Computed values

We ran harmonic transition-state theory on RPBE//rev-vdW-DF2 on the reaction Mo((CH3)3CN)2(N(CH3)2)2* → Mo((CH3)3CN)(N(CH3)2)2* + (CH3)3CN* on Mo(110) precovered with 3.4 N(CH3)2 per nm² (slab area 1.75 × 10⁻¹⁴ cm² per cell) (remark: may be too fast, as any rise to the separated fragments isn't counted) and found that its common logarithm of the reaction probability per surface collision from the gas phase at 300 °C, layer blocking not included is -73.6.
When the reaction Ru(cymene)(chd)* → Ru(cyclo[C(C(CH3)2)CHCHC(CH3)CHCH])(chd)* + H* on Ru(0001) precovered with 10.1 H per nm² (1.59 nm² cell, chd: 1,3-cyclohexadiene, cymene: p-cymene) is calculated with harmonic transition-state theory on r2SCAN+rVV10//rev-vdW-DF2 (remark: the same calculation in rev-vdW-DF2 missed its lab check on clean surfaces' barriers; the search may have missed a lower arrangement of the layer; any barrier to entering the layer is left out; may be too fast, as any rise to the separated fragments isn't counted), the common logarithm of the reaction probability per surface collision from the gas phase at 300 °C, layer blocking not included is 0.0.
We ran harmonic transition-state theory on rev-vdW-DF2 on the reaction Rh(acac)3* → Rh(acac)2* + acac* on Rh(111) precovered with 5.1 H per nm² (1.57 nm² cell, acac: acetylacetonate) (remark: this method missed its lab check on clean surfaces' barriers; any barrier to entering the layer is left out; DFT didn't follow the whole path; may be too fast, as any rise to the separated fragments isn't counted) and found that its common logarithm of the reaction probability per surface collision from the gas phase at 300 °C, layer blocking not included is 0.0.